Computed values

RPBE//rev-vdW-DF2 run on ligand detachment step Al(N(CH₃)₃)(a) → Al(a) + N(CH₃)₃(a) on the W(110) slab (remark: this method puts whole depositions too far uphill) finished: reaction energy at infinite separation of the adsorbed species = 0.80 eV
PBE0-D3(BJ) on r²SCAN+rVV10 geometries run on Si₄₀C₄₄H₆₀ model of a-SiC:H at 42 at% H, reaction Si-Si + HF → Si-F + H-Si of one molecule with one Si-Si bond, at one 2.21 Å bond picked as typical, with the attacked Si bonded to 1 H, 2 C and 1 Si, and the leaving Si to 3 C and 1 Si at angles of 88°, 100° and 115° to the bond (remark: the same calculation in r2SCAN+rVV10 missed its lab check on reaction energies; the glass is a bond-switching model; other bonds change too; the attacked bond doesn't fully break) finished: ΔE_rxn (vs. free molecule + empty glass, negative = favourable) = -0.04 eV